Calculated properties

An O atom (bonded to 2 Si at 1.61 to 1.66 Å with an angle of 140°; 3.7 Å from the defect's centre; at the interface) at a Si dangling bond (backed by three Si, a centre of the Pb family) (charge -1; 1.2 Å into the Si from the interface) in a stack of SiO₂/Si(111) stack (structure 2) was studied in hybrid DFT (HSE06) (remark: one small model of the interface), where its intrinsic-atomic-orbital (IAO) charge of O (ground state) equals -0.90 e.
An O atom (bonded to 1 H at 0.99 Å, 1 Zn at 1.97 Å and 1 In at 2.16 Å; bonded to the added H; 6.3 Å into the amorphous InGaZn4O7 from the interface) at N on O's site with added H (charge +3; spin moment 1 μB; 5.8 Å into the amorphous InGaZn4O7 from the interface) in a stack of a-Al₂O₃/a-InGaZn₄O₇ stack was studied in hybrid DFT (HSE06) (remark: one small model of the interface; includes a wider rearrangement of the stack; atoms move off their sites), where its intrinsic-atomic-orbital (IAO) charge of O (ground state) equals -0.97 e.
An O atom (bonded to 1 Si at 1.63 Å, 1 Zr at 2.05 Å and 1 Hf at 2.77 Å; 4.1 Å from the defect's centre; at the interface) at an O vacancy with added 2 H (charge 0; 0.3 Å into the amorphous SiO2 from the interface) in a stack of orthorhombic-phase (100) Hf₀.₅Zr₀.₅O₂ on top of a-SiO₂ was studied in hybrid DFT (HSE06) (remark: one small model of the interface; the alloy is an ordered stand-in; atoms move off their sites), where its intrinsic-atomic-orbital (IAO) charge of O (ground state) equals -0.88 e.
An O atom (bonded to 2 Si at 1.62 to 1.71 Å with an angle of 167°; 3.8 Å from the defect's centre; 0.1 Å into the amorphous SiO2 from the interface) at a Si vacancy (charge -1; spin moment 1 μB; 3.4 Å into the Si0.75Ge0.25 from the interface) in a stack of SiO₂ on Si₀.₇₅Ge₀.₂₅(001) biaxially strained to the Si lattice constant was studied in hybrid DFT (HSE06) (remark: one small model of the interface; the alloy is an ordered stand-in; atoms move off their sites; a bond of the stack has broken; the defect has rebonded away from its first site), where its intrinsic-atomic-orbital (IAO) charge of O (ground state) equals -0.91 e.